Calculated properties

Q: What does MACE-MPA-0 (machine-learned potential) give for orthorhombic SrYAuS3 (strontium yttrium gold sulfide) [Cmcm, orthorhombic]?
A: The energy of formation is -1.6 eV per atom.

Task: estimate the GGA-PBEsol result for CsRbAu2Br2F4 [Cm].
Answer: shear modulus (Hill average) 3.14 GPa, Young's modulus (Hill average) 8.41 GPa, Poisson's ratio (Hill average) 0.337, longitudinal speed of sound in a polycrystal 1.576 km/s, transverse speed of sound in a polycrystal 0.782 km/s and elastic Debye temperature 86.68 K